First-principles data

1. melt-quenched amorphous InGaZnO4 (quench rate 270 K/ps), O atom (bonded to 1 In and 2 Ga; 3.35 Å from the defect) at an O vacancy (charge +2; the missing O was bonded to 1 In and 3 Zn; nearest metals Zn at 1.9 Å, Zn at 2.1 Å, In at 2.6 Å, Zn at 2.9 Å and Ga at 3.3 Å): r²SCAN (remark: not checked against measurements; a learned potential made the glass; includes a lasting rearrangement of the glass; without the cell's charged background, about 0.2 eV higher per unit of positive charge; with the core hole its sign may differ) initial-state O 1s binding-energy shift (relative to its element's mean in the defect-free film) -0.59 eV, initial-state O 1s binding-energy shift (relative to the same atom without the defect) -0.39 eV